BrNTa (#59)
functional: r2SCAN+rVV10, from the optical spectrum
Drude plasma energy ħω_p: 3.82 eV

Rb₂C₆H (#166), wavelength: 1064, thickness: 10
functional: PBE, from the optical spectrum
Drude plasma energy ħω_p: 3.68 eV

AuBa₄Ni (#26), wavelength: 633, thickness: 10
functional: PBEsol, from the optical spectrum
Drude plasma energy ħω_p: 1.95 eV

PRuTh (#62)
functional: r2SCAN, from the optical spectrum
Drude plasma energy ħω_p: 2.93 eV

GeNbSb (#129), wavelength: 633, thickness: 10
functional: r2SCAN, from the optical spectrum
Drude plasma energy ħω_p: 2.23 eV

Pd2ZnAl (Fm-3m)
functional: r2SCAN, from the optical spectrum
Drude plasma energy ħω_p: 8.36 eV

CaPtSi (#62)
functional: r2SCAN, from the optical spectrum
Drude plasma energy ħω_p: 4.22 eV

BaGe₃Sn (#107)
functional: r2SCAN, from the optical spectrum
Drude plasma energy ħω_p: 5.19 eV

Li₅N₄Zr₂ (#164)
functional: r2SCAN, from the optical spectrum
Drude plasma energy ħω_p: 3.34 eV

Pt5GeP (P4/mmm)
functional: r2SCAN, from the optical spectrum
Drude plasma energy ħω_p: 3.57 eV

ClSZr (#59), wavelength: 633, thickness: 10
functional: PBEsol, from the optical spectrum
Drude plasma energy ħω_p: 4.08 eV

Mg2AuGa (Fm-3m)
functional: r2SCAN, from the optical spectrum
Drude plasma energy ħω_p: 8.85 eV

PdNb2Te6 (C2/m)
functional: r2SCAN+rVV10, from the optical spectrum
Drude plasma energy ħω_p: 1.94 eV

In₂PdSn₂ (#100)
functional: r2SCAN, from the optical spectrum
Drude plasma energy ħω_p: 5.26 eV

TiAuAl (P63/mmc)
functional: r2SCAN+rVV10, from the optical spectrum
Drude plasma energy ħω_p: 2.89 eV

Li3Au3GeBi2 (Imm2)
functional: r2SCAN, from the optical spectrum
Drude plasma energy ħω_p: 4.76 eV

NiPSr (#194), wavelength: 633, thickness: 10
functional: r2SCAN, from the optical spectrum
Drude plasma energy ħω_p: 4.37 eV

NPtSr (#123)
functional: r2SCAN, from the optical spectrum
Drude plasma energy ħω_p: 5.37 eV

BaGa₃Ge (#107)
functional: r2SCAN, from the optical spectrum
Drude plasma energy ħω_p: 4.66 eV

Ir₃O₈ (#10)
functional: r2SCAN, from the optical spectrum
Drude plasma energy ħω_p: 1.98 eV

Li8AlN (P3m1)
functional: r2SCAN, from the optical spectrum
Drude plasma energy ħω_p: 5.14 eV

CaCu₂O₄Sr (#139)
functional: r2SCAN, from the optical spectrum
Drude plasma energy ħω_p: 4.23 eV

NSr₂ (#166)
functional: r2SCAN, from the optical spectrum
Drude plasma energy ħω_p: 2.61 eV

InLuPd (#189)
functional: r2SCAN, from the optical spectrum
Drude plasma energy ħω_p: 4.07 eV